Calculated properties

| Compound | Symmetry | Theory | V/N [Å³/atom] |
|---|---|---|---|
| SrGeN | P4/nmm, tetragonal | MACE-MPA-0 (machine-learned potential) | 19.2 |